Simulation summary

ScI₃ (scandium iodide) (R3̄, #148), biaxially strained by -1.5% in the (0001) plane / HSE06+D3 / computed VBM–CBM gap 3.06 eV
Ga₂Sb₂Te₅Se (Cm, #8), cell parameters taken from Ga₂Al₂Te₅Se / r2SCAN+D3(BJ) / computed VBM–CBM gap 0.61 eV
ScZr₂ (I4/mmm, #139) / vdW-DF2 / computed VBM–CBM gap 0.00 eV
LiAgPbF6 (P312) / DD-r2SCANH+SOC / computed VBM–CBM gap 4.53 eV